Calculated properties

HSE06 predicts that SrPt4As6 (space group C2/c) has a mean atomic volume of 19.6 Å³ per atom.